{"compound": "Zn3Sn3Sb5P", "space_group": "Cm", "method": "HSE06", "remark": "doubtful: it includes the strain energy of another functional's geometry", "excess enthalpy over a mechanical mixture of R3m ZnSnP₂ and R3m ZnSnSb₂ [meV/atom]": -1.700}